First-principles data

| Formula | Symmetry | Method | Magnitude of ms(Co) with SOC [μ_B] |
|---|---|---|---|
| W2CoIr5 | Amm2 | r2SCAN meta-GGA | 1.66 |